First-principles data

## gaseous ZnCp, name: (cyclopentadienyl)zinc
binary-encounter-Bethe (BEB) theory on G0W0 levels//ωB97X-D3(BJ) results
remark: not checked against measurements
total EI cross section (8 eV): 0.0295 Å²
total EI cross section (10 eV): 0.815 Å²
total EI cross section (12 eV): 1.79 Å²
total EI cross section (15 eV): 3.42 Å²
total EI cross section (20 eV): 6.42 Å²
total EI cross section (30 eV): 10.8 Å²

## gaseous Mn(CO)4, name: tetracarbonylmanganese
binary-encounter-Bethe (BEB) theory on G0W0 levels//ωB97X-D3(BJ) results
remark: not checked against measurements; a ground state's spin is unsure
total EI cross section (8 eV): 0.129 Å²
total EI cross section (10 eV): 0.732 Å²
total EI cross section (12 eV): 1.33 Å²
total EI cross section (15 eV): 2.17 Å²
total EI cross section (20 eV): 4.91 Å²
total EI cross section (30 eV): 9.87 Å²

## gaseous AlMe(O2CH), name: (formato)(methyl)aluminium
binary-encounter-Bethe (BEB) theory on G0W0 levels//ωB97X-D3(BJ) results
remark: not checked against measurements
total EI cross section (8 eV): 0.0627 Å²
total EI cross section (10 eV): 0.430 Å²
total EI cross section (12 eV): 0.838 Å²
total EI cross section (15 eV): 1.92 Å²
total EI cross section (20 eV): 4.26 Å²
total EI cross section (30 eV): 7.71 Å²

## gaseous Mg(SiMe3)2, name: bis(trimethylsilyl)magnesium
binary-encounter-Bethe (BEB) theory on Hartree-Fock orbitals with an ωB97M-V threshold results
remark: not checked against measurements
total EI cross section (8 eV): 0.359 Å²
total EI cross section (10 eV): 1.34 Å²
total EI cross section (12 eV): 2.83 Å²
total EI cross section (15 eV): 5.78 Å²
total EI cross section (20 eV): 12.7 Å²
total EI cross section (30 eV): 21.5 Å²

## gaseous Ti(SiMe3)(OMe)3, name: trimethoxo(trimethylsilyl)titanium
binary-encounter-Bethe (BEB) theory on Hartree-Fock orbitals with an ωB97M-V threshold results
remark: not checked against measurements
total EI cross section (8 eV): 0.0738 Å²
total EI cross section (10 eV): 0.522 Å²
total EI cross section (12 eV): 1.07 Å²
total EI cross section (15 eV): 3.37 Å²
total EI cross section (20 eV): 9.28 Å²
total EI cross section (30 eV): 18.4 Å²

## gaseous Zn(NiPr2), name: (diisopropylamido)zinc
binary-encounter-Bethe (BEB) theory on G0W0 levels//ωB97X-D3(BJ) results
remark: not checked against measurements
total EI cross section (8 eV): 0.151 Å²
total EI cross section (10 eV): 0.846 Å²
total EI cross section (12 eV): 1.61 Å²
total EI cross section (15 eV): 3.99 Å²
total EI cross section (20 eV): 8.94 Å²
total EI cross section (30 eV): 16.1 Å²

## gaseous Mo(OH)4, name: tetrahydroxomolybdenum
binary-encounter-Bethe (BEB) theory on G0W0 levels//ωB97X-D3(BJ) results
remark: not checked against measurements
total EI cross section (8 eV): 0.00147 Å²
total EI cross section (10 eV): 0.229 Å²
total EI cross section (12 eV): 0.540 Å²
total EI cross section (15 eV): 1.93 Å²
total EI cross section (20 eV): 4.68 Å²
total EI cross section (30 eV): 8.63 Å²

## gaseous TaFCl2, name: dichlorofluorotantalum
binary-encounter-Bethe (BEB) theory on G0W0 levels//ωB97X-D3(BJ) results
remark: not checked against measurements; a ground state's spin is unsure; spin-contaminated
total EI cross section (8 eV): 0.0846 Å²
total EI cross section (10 eV): 0.607 Å²
total EI cross section (12 eV): 1.07 Å²
total EI cross section (15 eV): 2.43 Å²
total EI cross section (20 eV): 5.37 Å²
total EI cross section (30 eV): 9.20 Å²

## gaseous BH2(NMe3), name: dihydrido(trimethylamine)boron
binary-encounter-Bethe (BEB) theory on G0W0 levels//ωB97X-D3(BJ) results
remark: not checked against measurements
total EI cross section (8 eV): 0.723 Å²
total EI cross section (10 eV): 1.26 Å²
total EI cross section (12 eV): 1.80 Å²
total EI cross section (15 eV): 3.05 Å²
total EI cross section (20 eV): 6.16 Å²
total EI cross section (30 eV): 10.7 Å²

## gaseous Ga(tBu), name: (tert-butyl)gallium
binary-encounter-Bethe (BEB) theory on G0W0 levels//ωB97X-D3(BJ) results
remark: not checked against measurements
total EI cross section (8 eV): 0.213 Å²
total EI cross section (10 eV): 0.805 Å²
total EI cross section (12 eV): 1.41 Å²
total EI cross section (15 eV): 3.18 Å²
total EI cross section (20 eV): 6.79 Å²
total EI cross section (30 eV): 11.6 Å²

## gaseous Nb(O)H, name: hydridooxoniobium
binary-encounter-Bethe (BEB) theory on G0W0 levels//ωB97X-D3(BJ) results
remark: not checked against measurements
total EI cross section (8 eV): 0.0573 Å²
total EI cross section (10 eV): 0.522 Å²
total EI cross section (12 eV): 1.17 Å²
total EI cross section (15 eV): 2.52 Å²
total EI cross section (20 eV): 4.34 Å²
total EI cross section (30 eV): 6.37 Å²

## gaseous W(CO)5(thf), name: pentacarbonyl(tetrahydrofuran)tungsten
binary-encounter-Bethe (BEB) theory on Hartree-Fock orbitals with an ωB97M-V threshold results
remark: not checked against measurements; its ionization threshold is unsure
total EI cross section (8 eV): 0.248 Å²
total EI cross section (10 eV): 1.53 Å²
total EI cross section (12 eV): 2.72 Å²
total EI cross section (15 eV): 4.35 Å²
total EI cross section (20 eV): 8.82 Å²
total EI cross section (30 eV): 17.8 Å²